DFT results

| Compound | Symmetry | System | Theory | Remark | Result |
|---|---|---|---|---|---|
| BaSi7N10 | Pc | interstitial Si (Si_i) | DD-RSH-CAM | - | E(−2/−4) - E_VBM 4.92 eV; E_CBM - E(−2/−4) 1.39 eV |
| pyrochlore Lu2Ru2O7 | - | - | r2SCAN meta-GGA | - | magnetic moment per atom 0.00 μB/atom |
| Rb2Zn2AsP | P-6m2 | C atom occupying a P lattice site (C_P), at the allowed chemical potentials that minimize its formation energy | r²SCAN+rVV10 with HSE06 band edges | further charges may be stable | E_form at the VBM (q = 0) 3.64 eV; E_form at the VBM (q = -1) 3.74 eV |
| Cu2HgSiSe2S2 | Fmm2 | F atom occupying a Se lattice site (F_Se), at the allowed chemical potentials that minimize its formation energy | r²SCAN with HSE06 band edges | further charges may be stable | formation energy (EF = Eg/2) 1.05 eV |
| Sr0.75Ba2.25GeO | Pnma | chemically disordered alloy | r²SCAN+rVV10 | - | formation energy from the elements -1.57 eV per atom |
| fischesserite Ag3AuSe2 | - | Sm substitutional on Ag | HSE06 hybrid DFT | further charges may be stable; 4f levels left out | E(+2/+1) - E_VBM 0.86 eV; E_CBM - E(+2/+1) 0.03 eV; E(+1/0) - E_VBM 0.89 eV; E_CBM - E(+1/0) 0.00 eV |
| Mg2(SeO3)F2 | Pnma | Al atom occupying a Mg lattice site (Al_Mg) | HSE06 hybrid DFT | - | E(+1/0) - E_VBM 4.77 eV; E_CBM - E(+1/0) 2.04 eV; E(0/−1) - E_VBM 4.86 eV; E_CBM - E(0/−1) 1.95 eV; E(−1/−3) - E_VBM 5.94 eV; E_CBM - E(−1/−3) 0.87 eV |
| FeAs4 | C222_1 | Sn atom occupying an As lattice site (Sn_As), 8c position, (x, y, z) = (0.18, 0.19, 0.62) | r²SCAN with HSE06 band edges | - | E(0/−1) - E_VBM 0.02 eV; E_CBM - E(0/−1) 1.48 eV |